DFT results

reaction HI* → H* + I* on Ru(0001) precovered with 1.9 (Cp) per nm², surface cell area 1.59 nm² by r2SCAN+rVV10//rev-vdW-DF2 (remark: the same calculation in rev-vdW-DF2 missed its lab check on clean surfaces' barriers) => transition-state energy relative to the adsorbed reactant 0.24 eV, reverse barrier height, E_b,rev, from products at infinite separation on the surface 2.74 eV